Computed values

formula  space group  method  stiffness matrix element C<sub>44</sub> [GPa]  stiffness matrix element C<sub>55</sub> [GPa]  stiffness matrix element C<sub>66</sub> [GPa]
AsSZr  No. 71  r2SCAN  59.8  82.4  55.1